N12 predicts that Ni₃SbSn₂ in P6/mmm has an electronic density of states near the Fermi level (within about 0.2 eV) of 0.620 states/eV per atom.
PET-OMat-S (machine-learned potential) gives Sr₂CdBiSb in Cmc2₁ a bulk modulus K of 27 GPa.